Calculated properties

Crystal  Symmetry  System  Theory  Result  experimental value
Zn16Si16Sb31O  C2  -  HSEsol  mass density 5.14 g cm⁻³; energy relative to competing phases 95 meV per atom  -
pyrite-type NiP2  -  -  r²SCAN  mass density 4.98 g cm⁻³; energy relative to competing phases 10 meV per atom; E_coh 4.23 eV per atom; density of states at the Fermi level 0.06 per eV per atom  density = 4.86 g/cm³ (pyrite, 298 K)
monoclinic PdCd7Hg8O16  C2/m, no. 12  -  GGA-PBEsol  mass density 9.22 g cm⁻³; energy relative to competing phases 35 meV per atom; density of states at the Fermi level 0.11 per eV per atom  -
monoclinic Mn15LuSr8Sb16  Cm, no. 8  -  r2SCAN+rVV10  mass density 5.39 g cm⁻³; energy relative to competing phases 30 meV per atom; E_coh 3.59 eV per atom; density of states at the Fermi level 0.28 per eV per atom  -
Ag16Mg8Ga7SbF56  C2/m  -  r²SCAN  mass density 5.18 g cm⁻³; energy relative to competing phases 18 meV per atom; E_coh 4.02 eV per atom  -
monoclinic Ag3MgLi  P21/m, no. 11  -  r²SCAN  mass density 6.91 g cm⁻³; energy relative to competing phases 4 meV per atom; E_coh 2.54 eV per atom; density of states at the Fermi level 0.28 per eV per atom  -
KLi2PSe4  I-42m  -  r2SCAN+rVV10  mass density 3.42 g cm⁻³; energy relative to competing phases -14 meV per atom; E_coh 3.28 eV per atom  -
orthorhombic NiBaF4  Cmc21, no. 36  -  r²SCAN  mass density 5.21 g cm⁻³; energy relative to competing phases 2 meV per atom; E_coh 4.94 eV per atom  -
monoclinic SbSe2  C2/m, no. 12  -  r2SCAN+rVV10  mass density 5.64 g cm⁻³; energy relative to competing phases -2 meV per atom; E_coh 2.98 eV per atom  -
β-As2Te3  -  -  r2SCAN+rVV10  mass density 6.24 g cm⁻³; energy relative to competing phases 17 meV per atom; E_coh 2.72 eV per atom  As2Te3 (C2/m): cohesive energy = 2.64 eV per atom (heats of formation); As2Te3 (monoclinic, C2/m): density = 6.25 g/cm³
monoclinic Ag2Ba4O  P21/m, no. 11  -  r²SCAN  mass density 4.66 g cm⁻³; energy relative to competing phases 44 meV per atom; E_coh 3.29 eV per atom; density of states at the Fermi level 0.50 per eV per atom  -
cubic Ga3Li2SbO8  P4332, no. 212  -  r²SCAN  mass density 5.33 g cm⁻³; energy relative to competing phases 13 meV per atom; E_coh 4.68 eV per atom  -
BaSr2O3  Immm  -  r2SCAN+rVV10  mass density 5.45 g cm⁻³; energy relative to competing phases 24 meV per atom; E_coh 5.39 eV per atom  -
Gd2Mo4O15  P21/c  -  r2SCAN+U  mass density 4.55 g cm⁻³; energy relative to competing phases 3 meV per atom  -
trigonal Al4Ga2O9  P-3c1, no. 165  -  r²SCAN  mass density 4.88 g cm⁻³; energy relative to competing phases 14 meV per atom; E_coh 5.93 eV per atom  -
hexagonal ZrN  P-6m2, no. 187  spin-restricted  r2SCAN+rVV10  mass density 7.13 g cm⁻³; E_coh 7.00 eV per atom; density of states at the Fermi level 0.883 per eV per atom  ZrN (NaCl type, Fm-3m): cohesive energy = 7.25 eV per atom; ZrN (rocksalt, Fm-3m): density = 7.3 g/cm³ (X-ray density)
monoclinic Ti7BiSi8O28  C2, no. 5  -  HSE  mass density 4.08 g cm⁻³; energy relative to competing phases 85 meV per atom  -
Rh16W7O42(SO6)  Fmmm  -  r²SCAN  mass density 8.10 g cm⁻³; energy relative to competing phases 54 meV per atom; E_coh 5.32 eV per atom  -
tetragonal In3AgZr4  I4/mmm, no. 139  -  r²SCAN  mass density 7.94 g cm⁻³; energy relative to competing phases 25 meV per atom; E_coh 4.43 eV per atom; density of states at the Fermi level 0.84 per eV per atom  -
rhombohedral WSr3O6  R-3, no. 148  -  r2SCAN+rVV10  mass density 5.69 g cm⁻³; energy relative to competing phases 38 meV per atom; E_coh 6.13 eV per atom  -
orthorhombic CoCu2TeO6  I212121, no. 24  -  r2SCAN+U  mass density 6.19 g cm⁻³; energy relative to competing phases 4 meV per atom  -
monoclinic RhCo4  P21/m, no. 11  -  r²SCAN  mass density 9.83 g cm⁻³; energy relative to competing phases 33 meV per atom; E_coh 4.85 eV per atom; density of states at the Fermi level 0.79 per eV per atom  -
orthorhombic V3SrO7  Pmmn, no. 59  -  r2SCAN+U  mass density 3.92 g cm⁻³; energy relative to competing phases 10 meV per atom  -
tetragonal Ni5Fe7  P4/mmm, no. 123  -  r²SCAN  mass density 8.37 g cm⁻³; energy relative to competing phases 25 meV per atom; E_coh 4.73 eV per atom; density of states at the Fermi level 0.70 per eV per atom  -
monoclinic HgC3NH10I3  P21/c, no. 14  -  r2SCAN+rVV10  mass density 3.63 g cm⁻³; energy relative to competing phases 64 meV per atom; E_coh 3.40 eV per atom  -
rhombohedral HfSi6Te8  R-3, no. 148  -  r2SCAN+rVV10  mass density 5.00 g cm⁻³; energy relative to competing phases 257 meV per atom; E_coh 3.71 eV per atom  -
monoclinic Mo3TiAs4  Pm, no. 6  -  r2SCAN+rVV10  mass density 8.08 g cm⁻³; energy relative to competing phases 20 meV per atom; E_coh 4.89 eV per atom; density of states at the Fermi level 0.61 per eV per atom  -
triclinic In8IrP7F48  P-1, no. 2  -  r²SCAN  mass density 3.88 g cm⁻³; energy relative to competing phases 178 meV per atom; E_coh 3.96 eV per atom  -
monoclinic Na6Si2Se7  C2/c, no. 15  -  r2SCAN+rVV10  mass density 3.29 g cm⁻³; energy relative to competing phases 1 meV per atom; E_coh 3.44 eV per atom  Na6Si2Se7 (monoclinic): density = 3.24 g/cm³
tetragonal Sn2Ni2NbSc  I-42d, no. 122  -  r²SCAN  mass density 7.49 g cm⁻³; energy relative to competing phases -117 meV per atom; E_coh 4.97 eV per atom  -
monoclinic ScCa15Sr8Sb16  Cm, no. 8  -  HSE  mass density 3.77 g cm⁻³; energy relative to competing phases 19 meV per atom  -
monoclinic Ir5Cr  C2/m, no. 12  -  r²SCAN  mass density 20.06 g cm⁻³; energy relative to competing phases 52 meV per atom; E_coh 6.64 eV per atom; density of states at the Fermi level 0.78 per eV per atom  -